First-principles data

| Compound | Symmetry | Case | Theory | Remark | Result |
|---|---|---|---|---|---|
| ZnInGaO4 | R3m | Y on Ga's site, with the pure elements as reservoirs | rev-vdW-DF2 with HSE06 band edges | not checked against measurements | formation energy with Fermi level in mid gap -3.02 eV; most stable charge with Fermi level in mid gap 0.00 e |
| zinc-blende InAs | F-43m | P on In's site, with the pure elements as reservoirs | rev-vdW-DF2 with HSE06 band edges | not checked against measurements | formation energy with Fermi level in mid gap 1.34 eV; most stable charge with Fermi level in mid gap 2 e |
| hafnon (hafnium orthosilicate) | - | chlorine substitutional on oxygen, with the pure elements as reservoirs | HSE06 hybrid DFT | not checked against measurements | formation energy with Fermi level in mid gap 5.06 eV; most stable charge with Fermi level in mid gap 1 e; formation energy with Fermi level at valence band top (charge +1) 1.45 eV; formation energy with Fermi level at valence band top (charge -1) 11.66 eV |
| alpha-stannous oxide | - | zinc interstitial, with the pure elements as reservoirs | HSE06 hybrid DFT | an unsure finite-size correction; a lower state may be missing; not checked against measurements | formation energy with Fermi level in mid gap 2.52 eV; most stable charge with Fermi level in mid gap 2 e; formation energy with Fermi level at valence band top (charge +2) 2.18 eV |
| cubic STO | Pm3̄m | hydrogen interstitial, with the pure elements as reservoirs | rev-vdW-DF2 with HSE06 band edges | a lower state may be missing; not checked against measurements | formation energy with Fermi level in mid gap -0.27 eV; most stable charge with Fermi level in mid gap 1 e |
| tungstenite (tungsten disulphide) | P6₃/mmc | zinc substitutional on tungsten, with the pure elements as reservoirs | rev-vdW-DF2 with HSE06 band edges | a lower state may be missing; not checked against measurements | formation energy with Fermi level in mid gap 4.58 eV; most stable charge with Fermi level in mid gap -1 e |
| rutile stannic oxide | - | bismuth substitutional on tin, with the pure elements as reservoirs | HSE06 hybrid DFT | not checked against measurements | formation energy with Fermi level in mid gap 2.41 eV; most stable charge with Fermi level in mid gap 1 e; formation energy with Fermi level at valence band top (charge +1) 0.98 eV |
| monoclinic zirconium dioxide | P2₁/c | sodium substitutional on zirconium, with the pure elements as reservoirs | HSE06 hybrid DFT | a hybrid suits this metal reservoir poorly; not checked against measurements | formation energy with Fermi level in mid gap 8.04 eV; most stable charge with Fermi level in mid gap -3 e; formation energy with Fermi level at valence band top (charge +1) 10.35 eV; formation energy with Fermi level at valence band top (charge 0) 11.17 eV; formation energy with Fermi level at valence band top (charge -1) 12.74 eV; formation energy with Fermi level at valence band top (charge -3) 15.94 eV |
| wurtzite GaN | P63mc | Sr on Ga's site, with the pure elements as reservoirs | r²SCAN with HSE06 band edges | not converged with the cell's size; not checked against measurements | formation energy with Fermi level in mid gap 2.71 eV; most stable charge with Fermi level in mid gap -1 e |
| macedonite (PTO) | - | ruthenium interstitial, with the pure elements as reservoirs | r²SCAN with HSE06 band edges | a lower state may be missing; not checked against measurements | formation energy with Fermi level in mid gap 2.94 eV; most stable charge with Fermi level in mid gap 1 e |
| h-BN | P63/mmc | Pb on B's site, with the pure elements as reservoirs | HSE06 hybrid DFT | not checked against measurements | formation energy with Fermi level in mid gap 8.80 eV; most stable charge with Fermi level in mid gap -1 e; formation energy with Fermi level at valence band top (charge +1) 8.08 eV; formation energy with Fermi level at valence band top (charge 0) 9.43 eV; formation energy with Fermi level at valence band top (charge -1) 11.56 eV |
| zinc-blende InP | F-43m | Ca on In's site, with the pure elements as reservoirs | r²SCAN+rVV10 with HSE06 band edges | not checked against measurements | formation energy with Fermi level in mid gap -0.25 eV; most stable charge with Fermi level in mid gap -1 e |
| cubic boron arsenide | - | aluminum substitutional on boron, with the pure elements as reservoirs | r²SCAN with HSE06 band edges | not checked against measurements | formation energy with Fermi level in mid gap 1.05 eV; most stable charge with Fermi level in mid gap 0.00 e |
| 3C-silicon carbide | F4̄3m | phosphorus substitutional on silicon, with the pure elements as reservoirs | HSE06 hybrid DFT | not checked against measurements | formation energy with Fermi level in mid gap 0.32 eV; most stable charge with Fermi level in mid gap 1 e; formation energy with Fermi level at valence band top (charge +1) -0.80 eV |
| β-gallium(III) oxide | C2/m | manganese interstitial, with the pure elements as reservoirs | r²SCAN with HSE06 band edges | a lower state may be missing; not checked against measurements | formation energy with Fermi level in mid gap -0.05 eV; most stable charge with Fermi level in mid gap 2 e |
| zinc-blende GeSi | - | strontium substitutional on germanium, with the pure elements as reservoirs | r²SCAN with HSE06 band edges | not converged with the cell's size; not checked against measurements | formation energy with Fermi level in mid gap 3.20 eV; most stable charge with Fermi level in mid gap -1 e |